Computed values

| crystal | system | method | remark | thermochemical onset at 0 K [eV] |
|---|---|---|---|---|
| the gas-phase dissociative ionization e⁻ + Cu(OMe)2 → Cu(OMe)⁺ + OCH3 + 2 e⁻ | - | ωB97M-V//ωB97X-D3(BJ) | not checked against measurements | 10.74 |
| gas-phase dissociative ionization e⁻ + Mo(iPrCp)H → MoH⁺ + iPrCp + 2 e⁻ | - | B2GP-PLYP-D3(BJ)//ωB97X-D3(BJ) | not checked against measurements; a ground state's spin is unsure | 10.93 |
| gas-phase electron-impact dissociative ionization e + V(O)H → VH⁺ + O + 2e | - | r2SCAN-D4//ωB97X-D3(BJ) | not checked against measurements | 13.71 |
| gas-phase reaction e + SnBrI2 → SnI2 + Br⁺ + 2e | - | r2SCAN-D4//ωB97X-D3(BJ) | not checked against measurements | 13.60 |
| polar dissociation of an isolated MoHF4 molecule to MoF4⁺ and H⁻ by electron impact | - | PBE0-D3(BJ)//ωB97X-D3(BJ) | not checked against measurements | 10.56 |
| gas-phase reaction e + InBr2I → InBrI + Br⁺ + 2e | - | B2GP-PLYP-D3(BJ)//ωB97X-D3(BJ) | not checked against measurements | 14.76 |
| gas-phase dissociative ionization e⁻ + TeH(SMe) → TeH⁺ + SMe + 2 e⁻ | - | B2GP-PLYP-D3(BJ)//ωB97X-D3(BJ) | not checked against measurements | 11.00 |
| dissociative electron attachment to gas-phase TiF3Cl yielding Cl⁻ and TiF3 | - | CCSD(T)//ωB97X-D3(BJ) | not checked against measurements; some of this molecule's thresholds have a large triples correction | 0.55 |
| the gas-phase dissociative electron attachment e⁻ + TaCl4(OSiH3) → TaCl4⁻ + SiH3O | - | B2GP-PLYP-D3(BJ)//ωB97X-D3(BJ) | not checked against measurements; a ground state's spin is unsure | 3.20 |
| gas-phase dissociative ionization e⁻ + Mo(CO)(PMe3) → Mo(CO)⁺ + PMe3 + 2 e⁻ | - | ωB97M-V//ωB97X-D3(BJ) | not checked against measurements; far from the other functionals | 7.64 |
| gas-phase dissociative ionization e⁻ + SiMe2Ph → SiMePh⁺ + CH3 + 2 e⁻ | - | r2SCAN-D4//ωB97X-D3(BJ) | not checked against measurements | 9.88 |
| the gas-phase dissociative electron attachment e⁻ + InCl2(OMe) → InCl(OMe)⁻ + Cl | - | r2SCAN-D4//ωB97X-D3(BJ) | not checked against measurements | 0.77 |
| gas-phase dissociative ionization e⁻ + MoO2Cl2(NMe3) → MoO2Cl(NMe3)⁺ + Cl + 2 e⁻ | - | PBE0-D3(BJ)//ωB97X-D3(BJ) | not checked against measurements | 10.27 |
| dissociative electron attachment to gas-phase GeBr4 yielding Br⁻ and GeBr3 | - | r2SCAN-D4//ωB97X-D3(BJ) | not checked against measurements | -0.34 |
| gas-phase reaction e + ReO2F → ReOF + O⁺ + 2e | - | r2SCAN-D4//ωB97X-D3(BJ) | not checked against measurements | 20.83 |
| gas-phase dissociative ionization e⁻ + Ru(allyl)Br(CO)2 → Ru(allyl)(CO)2⁺ + Br + 2 e⁻ | - | ωB97M-V//ωB97X-D3(BJ) | not checked against measurements | 9.75 |
| dissociative electron capture by CdI to give Cd + I⁻ in the gas phase | - | PBE0-D3(BJ)//ωB97X-D3(BJ) | not checked against measurements | -1.83 |
| reaction MoCl2(CO)3(g) + e⁻ → MoCl2(CO)2⁻(g) + CO(g) | - | ωB97M-V//ωB97X-D3(BJ) | not checked against measurements; a ground state's spin is unsure | -1.97 |
| polar dissociation of an isolated C2F3Cl molecule to C2F3⁺ and Cl⁻ by electron impact | parent molecule: chlorotrifluoroethylene | ωB97M-V//ωB97X-D3(BJ) | not checked against measurements; a ground state's spin is unsure | 10.51 |
| gas-phase dissociative ionization e⁻ + MoCpH(CO)2 → MoCp(CO)2⁺ + H + 2 e⁻ | - | PBE0-D3(BJ)//ωB97X-D3(BJ) | not checked against measurements; a ground state's spin is unsure | 9.54 |
| ionizing electron–Ni(CO)3(OH2) collision in the gas phase that yields the Ni(CO)2(OH2) cation, a neutral CO fragment and 2 free electrons | - | PBE0-D3(BJ)//ωB97X-D3(BJ) | not checked against measurements; the double hybrid and the other functionals disagree | 7.84 |
| gas-phase dissociative electron attachment e⁻ + Sn(OH)(dmap) → Sn(dmap)⁻ (rearranged) + OH | dmap: 1-dimethylamino-2-propoxo | ωB97M-V//ωB97X-D3(BJ) | not checked against measurements | 3.89 |
| F-loss channel forming SF5⁻ in DEA to gaseous SF6 | - | CCSD(T)//ωB97X-D3(BJ) | not checked against measurements | 0.47 |
| gas-phase dissociative ionization e⁻ + SnH2(NHMe2) → SnH2 + HNMe2⁺ + 2 e⁻ | - | B2GP-PLYP-D3(BJ)//ωB97X-D3(BJ) | not checked against measurements | 9.26 |
| gas-phase dissociative electron attachment e⁻ + Ga(NMe2)2 → Ga(NMe2) + NMe2⁻ | - | B2GP-PLYP-D3(BJ)//ωB97X-D3(BJ) | not checked against measurements | 0.61 |
| gas-phase dissociative ionization e⁻ + Mo(O)MeCl → MoOCl⁺ + CH3 + 2 e⁻ | - | ωB97M-V//ωB97X-D3(BJ) | not checked against measurements | 11.07 |
| the gas-phase dissociative electron attachment e⁻ + PtHMe3 → PtHMe2⁻ + CH3 | - | CCSD(T)//ωB97X-D3(BJ) | not checked against measurements | -0.30 |
| the gas-phase dissociative electron attachment e⁻ + NEt → H2CN + CH3⁻ | parent molecule: ethylnitrene | PBE0-D3(BJ)//ωB97X-D3(BJ) | not checked against measurements | 1.15 |
| gas-phase dissociative ionization e⁻ + WO2(OEt)2 → WO(OEt)2 + O⁺ + 2 e⁻ | - | PBE0-D3(BJ)//ωB97X-D3(BJ) | not checked against measurements | 20.74 |
| gas-phase ion-pair formation e⁻ + Nb(NtBu)Cl3 → NbCl3⁻ + NtBu⁺ (rearranged) + e⁻ | - | ωB97M-V//ωB97X-D3(BJ) | not checked against measurements; the double hybrid and the other functionals disagree | 9.29 |
| gas-phase dissociative ionization e⁻ + TaEtCl → TaEt + Cl⁺ + 2 e⁻ | - | B2GP-PLYP-D3(BJ)//ωB97X-D3(BJ) | not checked against measurements; a ground state's spin is unsure | 18.09 |
| gas-phase dissociative ionization e⁻ + InMe3(C2H4) → InMe2(C2H4) + CH3⁺ + 2 e⁻ | - | ωB97M-V//ωB97X-D3(BJ) | not checked against measurements | 12.47 |